Simulation summary

- wurtzite AlN (P63mc), interstitial Au, charge +1: DFT-PBEsol distance from Au to N (the nearest N) 1.96 Å, distance from Au to N (the 2nd nearest N) 2.08 Å, distance from Au to Al (the nearest Al) 2.24 Å, distance from Au to Al (the 2nd nearest Al) 2.37 Å